Simulation summary

Calculations on orthorhombic Cr₂PtW (Ama2, No. 40) with r2SCAN (remark: doubtful: it includes the strain energy of another functional's geometry) yield a ΔE_mix vs. Pm3̄n Cr₃Pt and Pm3̄n W₃Pt of -54.13 meV per atom.